DFT results

formula; space group; functional; result
Ti3Ni4Bi2Sb2; I-42m, tetragonal; r2SCAN meta-GGA; "electrons per atom (filled shells, Ti 3d) 2.9; band centre from the valence band top (filled shells, Ti 3d) -1.88 eV; electrons per atom (filled shells, Ni 3d) 8.9; band centre from the valence band top (filled shells, Ni 3d) -2.22 eV; electrons per atom (filled shells, Bi 6s) 1.7; band centre from the valence band top (filled shells, Bi 6s) -11.33 eV"
YPbSn; Cmcm, orthorhombic; r2SCAN meta-GGA; "electrons per atom (filled shells, Y 4d) 2.1; band centre from the Fermi level (filled shells, Y 4d) -2.00 eV; electrons per atom (filled shells, Pb 6s) 1.6; band centre from the Fermi level (filled shells, Pb 6s) -8.42 eV; electrons per atom (filled shells, Pb 6p) 2.5; band centre from the Fermi level (filled shells, Pb 6p) -2.41 eV"
Cr2Ni3Pt4; C2/m; r2SCAN meta-GGA; "electrons per atom (filled shells, Cr 3d) 5.0; band centre from the Fermi level (filled shells, Cr 3d) -2.18 eV; electrons per atom (filled shells, Ni 3d) 8.8; band centre from the Fermi level (filled shells, Ni 3d) -1.75 eV; electrons per atom (filled shells, Pt 5d) 8.9; band centre from the Fermi level (filled shells, Pt 5d) -3.90 eV"
CsTl2NbO4; Pmn2_1, orthorhombic; r²SCAN+rVV10; "electrons per atom (filled shells, Nb 4d) 2.7; band centre from the valence band top (filled shells, Nb 4d) -3.82 eV; electrons per atom (filled shells, O 2p) 4.9; band centre from the valence band top (filled shells, O 2p) -2.78 eV"
Ta4Nb2C5; C2/m, monoclinic; r2SCAN meta-GGA; "electrons per atom (filled shells, Ta 5d) 3.8; electrons per atom (filled shells, Nb 4d) 4.0; band centre from the Fermi level (filled shells, Nb 4d) -4.35 eV; electrons per atom (filled shells, C 2p) 3.3; band centre from the Fermi level (filled shells, C 2p) -5.11 eV"
ZrIrSi; P-62m, hexagonal; r2SCAN meta-GGA; "electrons per atom (filled shells, Zr 4d) 3.1; band centre from the Fermi level (filled shells, Zr 4d) -2.94 eV; electrons per atom (filled shells, Ir 5d) 8.0; band centre from the Fermi level (filled shells, Ir 5d) -3.60 eV; electrons per atom (filled shells, Si 3p) 3.0; band centre from the Fermi level (filled shells, Si 3p) -4.05 eV"
CaSc2Ni3; P4/mmm, tetragonal; r2SCAN meta-GGA; "electrons per atom (filled shells, Sc 3d) 2.0; band centre from the Fermi level (filled shells, Sc 3d) -2.11 eV; electrons per atom (filled shells, Ni 3d) 9.0; band centre from the Fermi level (filled shells, Ni 3d) -1.83 eV"
Rb2Cu(SO4)2·6H2O; P2_1/c, monoclinic; r²SCAN+U; "electrons per atom (filled shells, Rb 4p) 6.0; band centre from the valence band top (filled shells, Rb 4p) -8.44 eV; electrons per atom (filled shells, Cu 3d) 9.2; band centre from the valence band top (filled shells, Cu 3d) -3.01 eV; electrons per atom (filled shells, H 1s) 0.4; band centre from the valence band top (filled shells, H 1s) -7.17 eV"
Ca2AgSn8; P4/mmm, tetragonal; r2SCAN meta-GGA; "electrons per atom (filled shells, Ag 4d) 9.8; band centre from the Fermi level (filled shells, Ag 4d) -5.53 eV; electrons per atom (filled shells, Sn 5s) 1.7; band centre from the Fermi level (filled shells, Sn 5s) -6.89 eV; electrons per atom (filled shells, Sn 5p) 2.7; band centre from the Fermi level (filled shells, Sn 5p) -2.96 eV"
Hf3NbC2N2; R-3m, rhombohedral; r2SCAN meta-GGA; "electrons per atom (filled shells, Hf 5d) 2.5; band centre from the Fermi level (filled shells, Hf 5d) -4.71 eV; electrons per atom (filled shells, Nb 4d) 3.8; band centre from the Fermi level (filled shells, Nb 4d) -4.13 eV; electrons per atom (filled shells, C 2p) 3.3; band centre from the Fermi level (filled shells, C 2p) -4.18 eV"
KPbPO4; Pnma, orthorhombic; r2SCAN meta-GGA; "electrons per atom (filled shells, P 3p) 1.1; band centre from the valence band top (filled shells, P 3p) -4.70 eV; electrons per atom (filled shells, O 2p) 5.0; band centre from the valence band top (filled shells, O 2p) -2.44 eV"
ScZr4Te8; R-3m, rhombohedral; r²SCAN+rVV10; "electrons per atom (filled shells, Te 5p) 4.4; band centre from the Fermi level (filled shells, Te 5p) -3.38 eV"